First-principles data

Task: estimate the vdW-DF-cx result for Sn_Bi in Ba2LuBiO6 (barium lutetium bismuth oxide) (R-3) (1 in 4).
Answer: total spin moment per cell 1 Bohr magnetons and maximum local spin moment 0.094 Bohr magnetons

Task: estimate the DFT (PBEsol) result for Ni_Cu in Pt7Cu2 intermetallic (P-31m) (1 in 6) (remark: doubtful).
Answer: total spin moment per cell 1.427 Bohr magnetons

Task: estimate the GAM result for a neutral P-on-S antisite in a sheet of YZnPS (32-atom cell).
Answer: total spin moment per cell 1 Bohr magnetons

Task: estimate the r2SCAN meta-GGA result for Ni substituting for Al in rhombohedral LaAlO3 (R-3c) (7.14% Ni).
Answer: total spin moment per cell 1 Bohr magnetons and maximum local spin moment 0.970 Bohr magnetons

Q: What does PBEsol+U give for Ta_Sn in stannite-type CZTS (1 in 4) (remark: doubtful)?
A: The total spin moment per cell is 0.480 Bohr magnetons and the maximum local spin moment is 0.277 Bohr magnetons.

Task: estimate the DFT (PBEsol) result for Mn_Co in BaCo2F6 (barium cobalt fluoride) (P-31m) (1 in 6).
Answer: total spin moment per cell 20 Bohr magnetons and maximum local spin moment 4.347 Bohr magnetons

Q: What does LDA+U give for N_O in cesium plutonyl chloride (C2/m) (12.5% N)?
A: The total spin moment per cell is 7 Bohr magnetons and the maximum local spin moment is 2.336 Bohr magnetons.

Q: What does MS-PBEl give for neutral v_Cl in K2SCl6 (Fm-3m) (36-atom cell)?
A: The total spin moment per cell is 0.998 Bohr magnetons and the maximum local spin moment is 0.344 Bohr magnetons.

Q: What does r2SCAN+rVV10 give for Ga_Zn (site 2 of 2) in Cs2Zn3S4 (cesium zinc sulfide) (Ibam) (1 in 12)?
A: The total spin moment per cell is 1 Bohr magnetons and the maximum local spin moment is 0.257 Bohr magnetons.

Task: estimate the DFT (PBEsol) result for Mn substituting for Ge in Cr3Ge (Pm-3n) (1 in 8) (remark: doubtful).
Answer: total spin moment per cell 2.001 Bohr magnetons

Q: What does DFT (PBEsol) give for a neutral Al vacancy (site 4 of 4) in In2Al4P5Sb (P3m1) (36-atom cell) (remark: doubtful: the moment doesn't fit the electron count, so bands are partly filled on this k-mesh)?
A: The total spin moment per cell is 1.203 Bohr magnetons and the maximum local spin moment is 0.141 Bohr magnetons.

Q: What does r2SCAN meta-GGA give for Zn_Cu in 2H delafossite copper aluminum oxide (1 in 8)?
A: The total spin moment per cell is 0.938 Bohr magnetons and the maximum local spin moment is 0.192 Bohr magnetons.

Task: estimate the DFT (PBEsol) result for neutral v_Te (next to 1 Cr and 3 Cu) in BaCuCrTe3 (barium copper chromium telluride) (P21/m) (24-atom cell).
Answer: total spin moment per cell 12 Bohr magnetons and maximum local spin moment 3.111 Bohr magnetons

Q: What does r2SCAN+rVV10 give for neutral v_Co in a sheet of AgCoCl3 (silver cobalt chloride) (20-atom cell) (remark: not the ground state)?
A: The total spin moment per cell is 11 Bohr magnetons and the maximum local spin moment is 2.726 Bohr magnetons.

Task: estimate the MS1 result for neutral v_Zn (site 1 of 2) in Mg3Zn4O7 (magnesium zinc oxide) (Imm2) (28-atom cell).
Answer: total spin moment per cell 2 Bohr magnetons and maximum local spin moment 0.386 Bohr magnetons

Task: estimate the DFT-LDA result for P_C (site 3 of 5) in TiSi4C5 (Cm) (6.67% P) (remark: doubtful).
Answer: total spin moment per cell 0.162 Bohr magnetons and maximum local spin moment 0.027 Bohr magnetons

Q: What does PBE0 give for O substituting for N (next to 1 C) in MnC4N6 (P42/mnm) (1 in 24) (remark: not the ground state; doubtful: the run may have ended in a false, metastable or unconverged electronic or spin state)?
A: The total spin moment per cell is 21 Bohr magnetons.

Q: What does DFT-LDA give for Bi_Te (site 2 of 3) in K2Sb2SeTe3 (P1) (1 in 12)?
A: The total spin moment per cell is 0.998 Bohr magnetons and the maximum local spin moment is 0.387 Bohr magnetons.

Q: What does vdW-DF-cx give for Sb_Se (site 4 of 6) in a sheet of ZrHf4S4Se6 (8.33% Sb) (remark: doubtful)?
A: The total spin moment per cell is 0.327 Bohr magnetons and the maximum local spin moment is 0.053 Bohr magnetons.

Task: estimate the r2SCAN meta-GGA result for Cu_Mg in magnesium acetylide (P42/mnm) (1 in 16).
Answer: total spin moment per cell 1 Bohr magnetons and maximum local spin moment 0.535 Bohr magnetons

Task: estimate the r2SCAN+D3(BJ)-ATM result for As_Te in NbK3Se2Te2 (Fmm2) (1 in 8).
Answer: total spin moment per cell 1 Bohr magnetons and maximum local spin moment 0.381 Bohr magnetons

Task: estimate the mBEEF result for Mg_Ag (site 1 of 2) in AgCrTiS4 (silver chromium titanium sulfide) (P2/m) (1 in 4) (remark: doubtful: the moment doesn't fit the electron count, so bands are partly filled on this k-mesh).
Answer: total spin moment per cell 11.84 Bohr magnetons and maximum local spin moment 2.886 Bohr magnetons

Q: What does WC give for Bi_Ta (site 3 of 3) in Ta3Nb2V2N7 (tantalum niobium vanadium nitride) (P3m1) (16.7% Bi) (remark: doubtful)?
A: The total spin moment per cell is 0.177 Bohr magnetons and the maximum local spin moment is 0.023 Bohr magnetons.

Q: What does DFT (PBEsol) give for As_Te (site 1 of 5) in Cd6STe5 (P3m1) (1 in 15) (remark: doubtful)?
A: The total spin moment per cell is 0.345 Bohr magnetons and the maximum local spin moment is 0.053 Bohr magnetons.